Calculated properties

Task: estimate the SevenNet-l3i5 (machine-learned potential) result for Ta<sub>4</sub>Mo<sub>3</sub> (space group P6/mmm) (remark: without LO-TO splitting).
Answer: highest-frequency Γ mode without LO–TO splitting 267 cm-1

Task: estimate the WC result for tetragonal PtS (uniaxial strain ∥ [100]: -1.5%) (remark: without LO-TO splitting).
Answer: highest-frequency Γ mode without LO–TO splitting 473 cm-1